Computed values

When trigonal InAlNSb in P3m1 (under uniaxial strain of +2% in the [0001] direction) is calculated with PET-OMat-S (machine-learned potential) (remark: without LO-TO splitting), the highest zone-center phonon frequency is 627 cm⁻¹.

When wurtzite cadmium(II) telluride in P63mc (under uniaxial strain of +1.5% in the [1-100] direction) is calculated with r2SCAN, the lowest optical phonon at the zone centre (negative if imaginary) is 28.52 cm⁻¹.

When a nanosheet of vanadium(IV) telluride (VTe2) (at the lattice parameters of MoTe2) is calculated with PBEsol, the largest spin moment on one atom is 0.830 μB.

We ran PET-OMat-S (machine-learned potential) on orthorhombic Fe2CoNiB2 in Pma2 ((001) plane strained biaxially by +1.5%, remaining dimensions unchanged) and found that its energy relative to the unstrained cell is 6.060 meV/atom and its mean in-plane stress, positive in tension is 7.051 GPa.

When rhombohedral InGaScAlO6 in R3 (under uniaxial strain of +1.5% in the [0001] direction) is calculated with MACE-MPA-0 (machine-learned potential), the energy relative to the unstrained cell is 1.666 meV/atom and the uniaxial stress, positive in tension is 3.306 GPa.

In experiments on unstrained BiFeO3 (rhombohedral R3c), the density is 8.33 g/cm³ (powder, X-ray density, XRD Rietveld). In experiments on unstrained BiFeO3 (rhombohedral perovskite, R3c), a = 5.581, c = 13.876 Å (powder, calcined at 800 C, multiphase sample, XRD Rietveld). When rhombohedral BiFeO3 in R3c (+1.5% biaxial strain in the (0001) plane) is calculated with PBEsol, the lattice constant a is 5.628 Å, the lattice constant c is 13.46 Å, the density is 8.438 g/cm³, the mean distance to the nearest neighbour is 2.019 Å, the shortest distance from Bi to its first shell of neighbours is 2.302 Å and the longest distance from Bi to its first shell of neighbours is 2.470 Å.

We ran PBEsol on a nanosheet of TaPtS3Se and found that its density of states within about 0.2 eV of the Fermi level is 0.617 states/eV per atom.

We ran PW91 on a nanosheet of ScTeCl (uniaxially strained by +2% along a shortest lattice vector) and found that its calculated smallest direct gap is 2.066 eV.

We ran r²SCAN+rVV10 on a nanosheet of Sn3S4Se2 (remark: doubtful) and found that its ionization potential is 6.4 eV.

We ran r2SCAN on monoclinic HfTaC2 in Cm (at the lattice parameters of HfZrC2) and found that its density of states within about 0.4 eV of the Fermi level is 0.261 states/eV per atom.

We ran PBEsol on Ni2AsSb in P-6m2 (-1.5% uniaxial strain along [11-20]) and found that its lattice constant c is 5.044 Å, its density is 8.508 g/cm³, its mean distance to the nearest neighbour is 2.453 Å, its shortest distance from As to its first shell of neighbours is 2.471 Å, its longest distance from As to its first shell of neighbours is 2.482 Å and its mean transverse strain is 0.547 %.

When monoclinic AgCrOF3 in P21 is calculated with PBE+U, the net magnetic moment is 0.3 μB per atom.

When rhombohedral Hf4WC5 in R-3m (under biaxial strain of -1% in the (0001) plane) is calculated with PBEsol, the density of states within about 0.2 eV of the Fermi level is 0.194 states/eV per atom, the energy relative to the unstrained cell is 4.086 meV/atom and the mean in-plane stress, positive in tension is -5.847 GPa.

We ran LDA (VWN) on rhombohedral InAl4N5 in R-3m (under biaxial strain of -2.25% in the (0001) plane) and found that its hole mass (harmonic mean over directions) is 0.667 m_e.

When LaAlO3 (perovskite, R-3c) is measured, the formation enthalpy is -1801.6 kJ/mol (298 K). We ran PBEsol on LaAlO3 in P3m1 (remark: doubtful: it includes the strain energy of another functional's geometry) and found that its formation energy is -2.8 eV per atom.

When orthorhombic MgCd2STe2 in Imm2 (under biaxial strain of +2% in the (100) plane) is calculated with PBE (remark: doubtful), the mean electronic relative permittivity is 7.322 and the long-wavelength refractive index (mean over directions) is 2.706.

We ran r2SCAN on monoclinic Mn6SbFeO12 in Cm and found that its largest spin moment on one atom is 4.110 μB.

When monoclinic Pd2Ni6GeSi3 in Pm is calculated with PBEsol, the formation energy is -0.5 eV per atom.

When trigonal Ni3AuInBi in P3m1 is calculated with PBEsol, the density of states within about 0.2 eV of the Fermi level is 0.434 states/eV per atom, the Drude plasma energy (mean over directions) is 4.565 eV, the Drude plasma energy (in the basal plane) is 5.020 eV, the Drude plasma energy (along c) is 3.482 eV, the resistivity times mean free path, ρλ (mean over directions) is 13.40 10⁻¹⁶ Ω m² and the resistivity times mean free path, ρλ (in the basal plane) is 11.30 10⁻¹⁶ Ω m².

We ran PBEsol on cubic manganese ditelluride (MnTe2) in Pa-3 (remark: doubtful) and found that its density is 7.399 g/cm³.

We ran PBE on HfTi3VN5 in Cm (+2% biaxial strain in the (100) plane) and found that its density of states within about 0.2 eV of the Fermi level is 0.408 states/eV per atom, its energy relative to the unstrained cell is 12.12 meV/atom and its mean in-plane stress, positive in tension is 9.789 GPa.

We ran MACE-MPA-0 (machine-learned potential) on tetragonal BaCaTa2O6 in I-42m and found that its formation energy is -3.0 eV per atom.

We ran PBE on CaCu5 in P6/mmm and found that its density of states within about 0.2 eV of the Fermi level is 0.410 states/eV per atom.

When rhombohedral CuGaSTe in R3m (uniaxial ε_[0001] = +2%, ε⊥ = 0) is calculated with r²SCAN+rVV10, the calculated smallest direct gap is 0.735 eV.